Simulation summary

1. amorphous InGaO_x (In/Ga = 1/2), Ga atom (neighbours O at 1.85, 1.86, 1.87 and 2.06 Å; H at 1.89 Å; nearest metal Ga at 2.81 Å; 1.45 Å from the defect) at an O vacancy holding one H (charge 0; as H on metal; the missing O was bonded to 1 In and 3 Ga; nearest metals Ga at 1.4 Å, Ga at 2.2 Å, In at 2.3 Å, Ga at 2.7 Å and Ga at 3.3 Å): HSE06 on r²SCAN geometries (remark: not checked against measurements; a learned potential made the glass; it may ionize in a larger cell; this method's Ga and In couplings were 30 to 70% too small in two measured radicals; the isotropic part lacks core polarization; this form is never the stable one in HSE06) isotropic hyperfine coupling a_iso of gallium-69 225 MHz, gallium-69 principal hyperfine value of least magnitude 208 MHz, intermediate-magnitude principal component of the gallium-69 hyperfine interaction 209 MHz, largest-magnitude ⁶⁹Ga A-tensor principal component 258 MHz